Task: estimate the HSE06 result for the (100) surface of VCoGe (Pnma) (6.0 Å film).
Answer: N(E) within ~0.2 eV of EF 0.402 states/eV per atom